Computed values

NiCo$_2$Si$_3$P$_6$ (C2, no. 5) (+2.4% equibiaxial strain in (010)) was studied in r²SCAN, where its lattice constant a equals 12.08 Å, its lattice constant b equals 4.822 Å, its lattice constant c equals 7.482 Å, its density equals 3.671 g/cm³, its mean distance to the nearest neighbour equals 2.198 Å and its shortest distance from Ni to its first shell of neighbours equals 2.205 Å.
Within r²SCAN, NaGeAs (R3m, no. 160) is found to have a density of 4.029 g/cm³, a mean distance to the nearest neighbour of 2.698 Å, a lattice constant a of 3.779 Å, a lattice constant c of 17.05 Å and a mean distance from the As site to its 3 nearest neighbours of 2.509 Å.
Within PET-OMat-S (machine-learned potential), Co$_3$NbTi$_4$ (P4/mmm, no. 123) is found to have a bulk modulus of 150 GPa.
Zn$_3$HgCd$_2$Se$_6$ (P3m1, no. 156) was studied in EV93, where its mean electron mass equals 0.11 m_e.
bulk Janus 3R-MoSSe (at 2 GPa) was studied in HSE06+D3(BJ), where its calculated smallest direct gap equals 2.273 eV.
Zr3SSeTe4 (P3m1) (+2% biaxial strain parallel to (0001), zero out-of-plane strain) was studied in HSE03+SOC, where its calculated band gap equals 0.00 eV.
CoPt2 (C2/m) was studied in SOGGA11, where its volume equals 14.2 Å³/atom.
CdCa$_3$O$_4$ (Pmmm, no. 47) (-1% equibiaxial strain in (001)) was studied in r²SCAN+D3(BJ)-ATM (remark: without LO-TO splitting), where its top optical phonon equals 473 cm-1.
Within PBEsol, CaBaS$_2$ (R$\bar{3}$m, no. 166) is found to have a mean electronic relative permittivity of 5.220, a long-wavelength refractive index (mean over directions) of 2.285 and a birefringence (extraordinary less ordinary index) of 0.021.
Within PET-OMat-S (machine-learned potential), CuTi$_2$Ge (P4/mmm, no. 123) (same cell size and shape as Ti$_2$CuSn) is found to have a lowest optical phonon at the zone centre (negative if imaginary) of 97.57 cm⁻¹.
Within r²SCAN+D3(BJ), In2BiSbS2 (Cm) is found to have a highest zone-centre vibration of the computed cell of 286.9 cm⁻¹ and an energy of mixing from InSbS and InBiS in the C2/m structure of -0.280 meV/atom.
Within r²SCAN, Pb$_3$ZrSr$_4$O$_{12}$ (P$\bar{1}$, no. 2) is found to have an energy of formation of -2.35 eV/atom.
Na$_2$KPO$_4$ (I$\bar{4}$2m, no. 121) (same cell size and shape as KNa$_2$AsO$_4$) was studied in DD-RSH-CAM, where its calculated smallest direct gap equals 8.898 eV.
GeC$_2$N$_4$ (Pn$\bar{3}$m, no. 224) (same cell size and shape as SiC$_2$N$_4$) was studied in vdW-DF3-opt2, where its calculated smallest direct gap equals 3.962 eV.
ZrLi$_2$K$_2$Se$_4$ (C222, no. 21) was studied in r²SCAN, where its volume equals 28.8 Å³/atom.
Within PBEsol, InSiP (R3m, no. 160) is found to have a hole mass (harmonic mean over directions) of 0.206 m_e, a shear modulus (Hill average) of 39.39 GPa, a Young's modulus (Hill average) of 100.0 GPa, an elastic constant C11 of 126.3 GPa and an elastic constant C12 of 46.86 GPa.